First-principles data

Crystal  Symmetry  Case  Theory  Remark  Result
monoclinic Ga<sub>6</sub>Te<sub>5</sub>Se  Cm, no. 8  two-dimensional structure, 1-layer-thick film  TASK  doubtful  ionization energy 5.24 eV
orthorhombic ScZrGe<sub>4</sub> (010)  Amm2, no. 38  7.6 Å thick film  LDA  -  workfunction 4.26 eV
monoclinic In<sub>4</sub>HgSeTe<sub>2</sub>  P2/m, no. 10  Sb<sub>Hg</sub> center, 1 of 4 replaced  optB86b-vdW  doubtful: it includes the strain energy of another functional's geometry  energy of substitution -0.02 eV
ScSi  Pnma  -  HSE  doubtful: it includes the strain energy of another functional's geometry  ΔE<sub>f</sub> -0.89 eV/atom
trigonal Pt<sub>7</sub>Cu<sub>2</sub>  P-31m, no. 162  -  HSE  -  electronic density of states near the Fermi level (within about 0.4 eV) 0.662 states/eV per atom
VSn2TaTe7Se  Pm  -  r2SCAN+D3(BJ)  -  ΔE<sub>f</sub> -0.28 eV/atom
delta-Sb<sub>2</sub>Te  -  Rh<sub>Sb</sub> center (site 1 of 3), 1 of 24 replaced  SCAN+rVV10  -  electronic density of states near the Fermi level (within about 0.4 eV) 0.370 states/eV per atom
hexagonal Ba<sub>3</sub>As<sub>2</sub>Bi  P-62m, no. 189  -  r²SCAN  -  atomic volume 39.6 Å³/atom
triclinic Mn<sub>2</sub>CuAs<sub>2</sub>O<sub>8</sub>  P-1, no. 2  V<sub>O</sub>[0] center (site 4 of 4), 26-atom supercell, referenced to the pure elements  r²SCAN  -  formation energy E<sub>f</sub> 2.70 eV
Mg6La2Ge3  P-62m  (10-10) surface, 14.2 Å film  GGA-PBEsol  -  surface formation energy 1.01 J m⁻²
tetragonal Ti<sub>8</sub>AgAuGa<sub>6</sub>  I4/mmm, no. 139  -  MACE-MPA-0 (machine-learned potential)  -  ΔE<sub>f</sub> -0.41 eV/atom
tetragonal GaGe<sub>2</sub>Bi (110)  I-42d, no. 122  4.2 Å thick film  WC  doubtful: it includes the strain energy of another functional's geometry  surface formation energy 0.61 J m⁻²